Simulation summary

AM05 predicts that Hg3Zn2Se5 (Imm2) (remark: doubtful: it includes the strain energy of another functional's geometry) has a ΔEf of -0.39 eV per atom.
r2SCAN meta-GGA gives cesium indium bromide (CsIn3Br4) (Cmmm, No. 65) a ΔEf of -1.11 eV per atom.
HSE06 hybrid DFT gives the Y-Ag-Al compound Y3Ag2Al (P4/mmm, No. 123) (remark: doubtful: it includes the strain energy of another functional's geometry) a ΔEf of -0.41 eV per atom.
MS2 gives BaPb2V6O18 (C2) (remark: doubtful: it includes the strain energy of another functional's geometry) a ΔEf of -2.33 eV per atom.
vdW-DF predicts that Hg2Pb3S3Te2 (R3m, No. 160) (remark: doubtful: it includes the strain energy of another functional's geometry) has a ΔEf of -0.39 eV per atom.
vdW-DF-cx gives hafnium tin platinum selenide (HfSnPt2Se8) (P2/m, No. 10) a ΔEf of -0.58 eV per atom.
OFR2 gives the Fe-Ni compound Fe3Ni2 (C2/m, No. 12) (remark: doubtful: it includes the strain energy of another functional's geometry) a ΔEf of 0.02 eV per atom.
mBEEF gives ordered BeMg0.5Cd0.5Se2 (I-4, No. 82) a ΔEf of -0.93 eV per atom.
r2SCAN meta-GGA predicts that calcium lanthanum silicide (CaLaSi2) (Amm2, No. 38) has a ΔEf of -0.70 eV per atom.
DFT-LDA gives PbB2ZrO6 (R-3, No. 148) a ΔEf of -2.74 eV per atom.
HSE06 hybrid DFT predicts that ordered Mg0.8Hg0.2S0.4Se0.6 (R3m, No. 160) has a ΔEf of -1.24 eV per atom.
r2SCAN meta-GGA gives rubidium sodium iridium chloride (Rb2NaIrCl6) (I4/m, No. 87) a ΔEf of -1.63 eV per atom.